Computed values

| crystal | space group | system | functional | remark | total energy with respect to the C2/m configuration with 46% unlike-atom pairs [meV atom⁻¹] |
|---|---|---|---|---|---|
| Sc3InN4 | C2/m, No. 12 | C2/m chemical order, 42% hetero-pairs | LAK | doubtful: it includes the strain energy of another functional's geometry | -7.348 |